First-principles data

When a Ge atom occupying a La lattice site next to an O vacancy in hexagonal lanthanum(III) oxide in P-3m1 (+3 charge state, at the O site coordinated by 6 La (2.73 Å) and the one coordinated by 4 La (2.37–2.45 Å)) is calculated with DFT-r2SCAN (remark: such values missed their lab check, which had only other elements), the La 3d binding energy shift relative to defect-free bulk in the initial-state approximation (single atom 4.8 Å from the defect centre) is 0.34 eV and the La 3d binding energy shift relative to defect-free bulk in the initial-state approximation (single atom 5.4 Å from the defect centre) is 0.54 eV.